Calculated properties

Compound, Symmetry, Method, D_calc [g/cc], Crystal binding energy relative to isolated atoms [eV per atom]
MgBe4N3, "P-31m, no. 162", DFT-r2SCAN, 2.78, 4.82